Calculated properties

Calculations on Si impurity at the Sigma 11 (113) symmetric tilt boundary about [1-10] in fcc Al (substituting on the most compressed Al site, one solute atom per 0.93 nm²) with r²SCAN (remark: this method missed its lab check) yield a segregation energy from a substitutional site in bulk Al (negative if bound) of 0.00 eV.